First-principles data

r2SCAN+D3(BJ) run on Ru2TaTi (space group Cmmm), Hf atom occupying a Ti lattice site (Hf_Ti) (site 2 of 2), 1 in 6 finished: near-Fermi-level density of states (DOS, window half-width ≈ 0.4 eV) = 0.939 states/eV per atom
DFT (PBEsol) run on paramontroseite vanadium dioxide, Ca atom occupying a vanadium lattice site (Ca_V), 1 in 8 finished: near-Fermi-level density of states (DOS, window half-width ≈ 0.4 eV) = 0.412 states/eV per atom, spin polarization near EF = 60.09 %, net spin magnetization integrated over the cell = 4.999 μB, largest on-site spin moment = 0.965 μB
r2SCAN+D3(BJ)-ATM run on AlCu3Nb2 (space group P6_3/mmc), neutral Cu-on-Al antisite (Cu_Al), 36-atom cell finished: near-Fermi-level density of states (DOS, window half-width ≈ 0.4 eV) = 0.789 states/eV per atom, spin polarization near EF = -36.87 %, net spin magnetization integrated over the cell = 10.85 μB, largest on-site spin moment = 0.752 μB
r2SCAN+SOC run on TaSi2 (tantalum disilicide) (space group P3_212), Ti atom occupying a Si lattice site (Ti_Si), 1 in 18 finished: near-Fermi-level density of states (DOS, window half-width ≈ 0.4 eV) = 0.309 states/eV per atom
MN15-L run on HfTiCrN3 (space group P3m1), neutral missing Cr atom (v_Cr), 24-atom cell (remark: not the ground state; doubtful) finished: near-Fermi-level density of states (DOS, window half-width ≈ 0.4 eV) = 0.304 states/eV per atom, spin polarization near EF = 2.53 %, net spin magnetization integrated over the cell = 5.693 μB, largest on-site spin moment = 2.858 μB
r2SCAN+rVV10 run on Mg2Au9Ag (space group P4/mmm) finished: near-Fermi-level density of states (DOS, window half-width ≈ 0.4 eV) = 0.275 states/eV per atom
DFT (PBEsol) run on Ta2BP (space group P6_3/mmc) finished: near-Fermi-level density of states (DOS, window half-width ≈ 0.4 eV) = 0.228 states/eV per atom
vdW-DF-C09 run on InAl3La4O4 (space group I4mm) finished: near-Fermi-level density of states (DOS, window half-width ≈ 0.4 eV) = 0.443 states/eV per atom
HSE06 hybrid DFT run on D022 VAl3 (space group I4/mmm), Hf substituting for V, 1 in 9 finished: near-Fermi-level density of states (DOS, window half-width ≈ 0.4 eV) = 0.207 states/eV per atom
HSEsol run on D022 TiAl3 (space group I4/mmm), Mo substituting for Al (site 2 of 2), 1 in 27 finished: near-Fermi-level density of states (DOS, window half-width ≈ 0.4 eV) = 0.364 states/eV per atom
r2SCAN+SOC run on ZnPd2PtSc4 (space group R-3m), Lu atom occupying a Sc lattice site (Lu_Sc) (14-fold site), 1 in 16 finished: near-Fermi-level density of states (DOS, window half-width ≈ 0.4 eV) = 0.644 states/eV per atom
HSE06 hybrid DFT run on Pb2Ag5O6 (space group P-31m), Cd atom occupying an Ag lattice site (Cd_Ag) (3-fold site), 1 in 10 finished: near-Fermi-level density of states (DOS, window half-width ≈ 0.4 eV) = 0.107 states/eV per atom
HISS run on Nb4GaC2P (space group P-6m2) finished: near-Fermi-level density of states (DOS, window half-width ≈ 0.4 eV) = 0.292 states/eV per atom
r2SCAN meta-GGA run on Rh4ScSn7 (space group Imma), middle pair finished: near-Fermi-level density of states (DOS, window half-width ≈ 0.4 eV) = 0.415 states/eV per atom, pairwise interaction energy ΔE_int (positive = repulsive) = 0.301 eV
optPBE-vdW run on Ba2AuCu (space group Pmc21), Zn substituting for Au, 1 in 8 finished: near-Fermi-level density of states (DOS, window half-width ≈ 0.4 eV) = 0.687 states/eV per atom
HSE06 hybrid DFT run on WPt2 (space group Immm) finished: near-Fermi-level density of states (DOS, window half-width ≈ 0.4 eV) = 0.403 states/eV per atom
optB86b-vdW run on Pb2IrNaO6 (space group R3), In atom occupying a Pb lattice site (In_Pb) (site 1 of 2), 1 in 6 finished: near-Fermi-level density of states (DOS, window half-width ≈ 0.4 eV) = 0.440 states/eV per atom
DFT-LDA run on GaB5P6 (space group P3m1), O atom occupying a P lattice site (O_P) (site 2 of 6), 16.7% O finished: near-Fermi-level density of states (DOS, window half-width ≈ 0.4 eV) = 0.134 states/eV per atom
DFT (PBEsol) run on Sc4Zn (space group I4/mmm), Li substituting for Zn, 1 in 5 finished: near-Fermi-level density of states (DOS, window half-width ≈ 0.4 eV) = 1.484 states/eV per atom
HSE12s run on Pb3Ca5 (space group P6_3/mcm), Ag atom occupying a Pb lattice site (Ag_Pb), 1 in 12 finished: near-Fermi-level density of states (DOS, window half-width ≈ 0.4 eV) = 0.407 states/eV per atom
HSE06 hybrid DFT run on osbornite (titanium nitride) finished: near-Fermi-level density of states (DOS, window half-width ≈ 0.4 eV) = 0.312 states/eV per atom
DFT (PBEsol) run on Mo2NbTiN4 (space group P-6m2), neutral missing Mo atom (v_Mo), 32-atom cell finished: near-Fermi-level density of states (DOS, window half-width ≈ 0.4 eV) = 0.389 states/eV per atom
OFR2 run on Al4Ni2IrRu (space group R-3m), neutral missing Ir atom (v_Ir), 32-atom cell finished: near-Fermi-level density of states (DOS, window half-width ≈ 0.4 eV) = 0.409 states/eV per atom
BEEF-vdW run on WHfC (space group P31m) finished: near-Fermi-level density of states (DOS, window half-width ≈ 0.4 eV) = 0.480 states/eV per atom
HSE06 hybrid DFT run on HfAuIn (space group Cmcm), Cu substituting for Au, 1 in 10 finished: near-Fermi-level density of states (DOS, window half-width ≈ 0.4 eV) = 0.299 states/eV per atom
r2SCAN+rVV10 run on HfZrTaS6 (space group P312) finished: near-Fermi-level density of states (DOS, window half-width ≈ 0.4 eV) = 0.393 states/eV per atom
rMS-RPBEl run on NiNa2H4 (space group I4/mmm), Zn atom occupying a Ni lattice site (Zn_Ni), 1 in 9 finished: near-Fermi-level density of states (DOS, window half-width ≈ 0.4 eV) = 0.146 states/eV per atom
DFT (PBEsol) run on L12 TaRh3 (space group Pm-3m), Zr substituting for Ta, 1 in 8 finished: near-Fermi-level density of states (DOS, window half-width ≈ 0.4 eV) = 0.637 states/eV per atom
DFT-LDA run on hexagonal tungsten carbide, Au atom occupying a W lattice site (Au_W), 1 in 18 finished: near-Fermi-level density of states (DOS, window half-width ≈ 0.4 eV) = 0.228 states/eV per atom
DFT (PBEsol) run on Sr3Ni4Sb4 (space group I-42m), neutral Sb-on-Ni antisite, 33-atom cell finished: near-Fermi-level density of states (DOS, window half-width ≈ 0.4 eV) = 0.631 states/eV per atom
r2SCAN meta-GGA run on NbTa5W (space group Cm) finished: near-Fermi-level density of states (DOS, window half-width ≈ 0.4 eV) = 1.107 states/eV per atom, ΔH_mix relative to WNb6 (C2/m) and WTa6 (C2/m) = -4.115 meV atom⁻¹
DFT-LDA run on B2 iron monoaluminide, Pt atom occupying a Fe lattice site (Pt_Fe), 25% Pt (remark: doubtful: the result may owe much to the strain of another method's geometry) finished: near-Fermi-level density of states (DOS, window half-width ≈ 0.4 eV) = 0.979 states/eV per atom, spin polarization near EF = -33.23 %, net spin magnetization integrated over the cell = 1.105 μB, largest on-site spin moment = 0.404 μB